First-principles data

YPd5Al2 (space group I4/mmm, no. 139) / SevenNet-0 (machine-learned potential) / cell volume per atom 16.2 Å³ per atom
Ge3Sn2SeTe4 (space group Imm2, no. 44), biaxially strained by +3% in the (001) plane / LDA / cell volume per atom 28.0 Å³ per atom